DFT results

Q: What does r2SCAN meta-GGA give for a (110)-oriented surface of CaGe2Ni in Cmcm, orthorhombic (treated as non-magnetic)?
A: The work function φ is 3.19 eV.